* AgScCr2O8·2H2O [No. 2], p-type carriers: r²SCAN+SOC (remark: The undoped crystal's own electrons and holes change the coefficient by 10 μV/K or more up to 10¹⁸ per cm³ at 900 K, and the second set's often at heavier doping and lower temperature too. Those values hang on the gap, and on giving electrons and holes the same relaxation time. r2SCAN usually makes a gap too narrow. HSE06 gives these bands a gap of 2.81 eV; The holes are so heavy that they may hop rather than move in bands, which the calculation assumes) Seebeck coefficient S at T = 600 K and doping concentration 1e+18 cm⁻³ 760 μV/K, Seebeck coefficient S at T = 600 K and doping concentration 1e+19 cm⁻³ 562 μV/K, Seebeck coefficient S at T = 600 K and doping concentration 1e+20 cm⁻³ 363 μV/K, Seebeck coefficient S at T = 600 K and doping concentration 1e+21 cm⁻³ 161 μV/K
* Ge2SeTe [No. 26]: r²SCAN+rVV10 distance to the convex hull 66 meV per atom, cohesive energy Ec 3.42 eV/atom, crystal density 5.76 g/cm^3, formation energy with SOC -0.085 eV/atom